First-principles data

When atomic O on the Si/Ti-terminated Ti5Si3(0001) surface (the most weakly bound atom of an adsorbed layer of 10.4 O atoms/nm² (5 per cell), with the others left on the surface, most stable site) is calculated with rev-vdW-DF2 (remark: metastable, as a structure with one of the layer's atoms under the surface lies lower), the height of O above the clean surface's top atoms is 0.60 Å, the distance from O to the nearest Si is 1.69 Å, the distance from O to the nearest Ti is 1.99 Å, the distance from O to the nearest other O of the layer is 2.35 Å and the Bader charge of O is -1.36 e.
We ran PBE0-D3(BJ)/SMD//B3LYP-D4 on the aqueous cleavage of the Si-O bond of Si(OH)F2-OSiH3 (a cluster model of SiO2) by acid hydrolysis with H3O⁺ (6 further explicit waters, etchant at 1 mol/L, associative path) (remark: this method missed its lab check; probably too high, as the hydronium must stay beside the bond) and found that its Gibbs energy of the reactant complex relative to the separated reactants (25 °C) is 18.8 kJ/mol, its Gibbs energy of the first transition state relative to the separated reactants (Si-O forms, 25 °C) is 51.3 kJ/mol, its Gibbs energy of the first intermediate relative to the separated reactants (adduct, 25 °C) is 35.1 kJ/mol, its Gibbs energy of the second transition state relative to the separated reactants (H transfer, 25 °C) is 40.4 kJ/mol, its Gibbs energy of the second intermediate relative to the separated reactants (adduct, 25 °C) is 34.0 kJ/mol and its Gibbs energy of the third transition state relative to the separated reactants (H transfer, 25 °C) is 57.2 kJ/mol.
We ran PW6B95-D3(BJ)//ωB97X-D3(BJ) on the reactant complex of the gas-phase abstraction Al(CH3CH(CH3)O)(CH3)2 + NH2 → Al(CH3CH(CH3)O)(CH2)(CH3) + NH3 (doublet) (remark: not checked against measurements) and found that its enthalpy at 298 K relative to the separated reactants is -124.0 kJ/mol.
When an O atom (bonded to 1 In, 1 Ga and 1 Zn; 3.16 Å from the defect) at an O vacancy holding two H (charge 0; as two H on metals; the missing O was bonded to 2 In, 1 Ga and 1 Zn; nearest metals In at 2.0 Å, Ga at 2.3 Å, Zn at 2.6 Å, In at 2.6 Å and Zn at 3.5 Å) in a-InGaZnO4 at a low density of 4.75 g/cm³ is calculated with r2SCAN (remark: such values missed their lab check; a learned potential made the glass; includes a lasting rearrangement of the glass), the quadrupole coupling C_Q of ¹⁷O is 6.22 MHz and the field-gradient asymmetry η is 0.33.